{"compound": "tetragonal BaRhAsF", "space_group": "P4/nmm", "method": "r2SCAN meta-GGA", "shortest Rh–As distance [Å]": 2.46, "shortest Ba–F distance [Å]": 2.63}
{"compound": "LuNi2Ge2", "space_group": "I4/mmm", "method": "r2SCAN meta-GGA", "shortest Ni–Ge distance [Å]": 2.32, "shortest Lu–Ge distance [Å]": 3.08}